Within r2SCAN, TaNb<sub>6</sub>In (space group Pm-3) is found to have an electronic density of states near the Fermi level (within about 0.2 eV) of 0.864 states/eV per atom.

VZn3 (space group Fmmm) was studied in PBEsol+DMFT, where its largest local d moment surviving at long times in the paramagnet equals 2.703 Bohr magnetons and its maximum instantaneous local moment of a d shell equals 3.167 Bohr magnetons.

CaIr<sub>2</sub>SiGe (space group I4mm) (+1% (100) biaxial strain) was studied in PBEsol, where its computed E<sub>gap</sub> equals 0.00 eV.

GeSbAs<sub>2</sub> (space group Cm) was studied in HISS, where its computed E<sub>gap</sub> equals 0.00 eV.

BaPtSn<sub>2</sub>Si (space group I4mm) was studied in LDA (VWN), where its electronic density of states near the Fermi level (within about 0.2 eV) equals 0.304 states/eV per atom.

Within PET-OMat-S (machine-learned potential), Cu2InBS4 (space group I-4) is found to have a formation energy from the elements of -0.40 eV/atom.

Zr<sub>2</sub>PtS<sub>6</sub> (space group P-3m1) (+2% uniaxial strain parallel to [1-100]) was studied in rVV10 (remark: without LO-TO splitting), where its top zone-centre optical mode equals 332 1/cm.

Within PBEsol, LaInC (space group P4/nmm) (remark: doubtful) is found to have an electronic density of states near the Fermi level (within about 0.2 eV) of 0.540 states/eV per atom.